Simulation summary

[r2SCAN+rVV10] BaLaCuTeSeS (Pnma, No. 62): band centre from the valence band top (filled shells, Cu 3d) = -1.81 eV, electrons per atom (filled shells, Te 5s) = 1.7, band centre from the valence band top (filled shells, Te 5s) = -10.42 eV, electrons per atom (filled shells, Te 5p) = 4.9, band centre from the valence band top (filled shells, Te 5p) = -2.08 eV, electrons per atom (filled shells, Se 4p) = 4.9